{"compound": "a-SiO2 (4.1 OH/nm²)", "system": "etch step (*O)2SiF2 + HCOOH(g) → (*O)SiF2(OCHO) + *OH (HCOOH breaking the Si-O back bond; once the site has reacted with 1 HF), at the Si that starts bonded to F at 1.57, F at 1.58, O at 1.60 and O at 1.61 Å, whose 1.61 Å bond breaks, 1.45 nm² cell", "method": "r2SCAN+rVV10", "remark": "one patch of a glass that a learned potential made; one site of one small amorphous model; the surface is metastable, as it has a lower form", "zero-point vibrational energy (ZPVE) correction to the barrier height from the adsorbed state [eV]": -0.03, "vibrational zero-point correction to the saddle-point energy relative to the infinitely separated reactants [eV]": 0.02, "ZPE correction to E_ads (before reaction) [eV]": 0.05, "ΔZPE of reaction, from isolated reactants to product [eV]": 0.02}
{"compound": "H/Si(111) at a coverage of one H on every top-layer Si atom", "system": "etch step (*Si)GeHF2 + HF(g) → *SiH + GeHF3(g) (HF breaking the last Ge-Si back bond), 1.15 nm² cell", "method": "r2SCAN+rVV10", "zero-point vibrational energy (ZPVE) correction to the barrier height from the adsorbed state [eV]": -0.14, "vibrational zero-point correction to the saddle-point energy relative to the infinitely separated reactants [eV]": -0.07, "ZPE correction to E_ads (before reaction) [eV]": 0.07, "ΔZPE of reaction (isolated reactants to isolated products) [eV]": 0.01}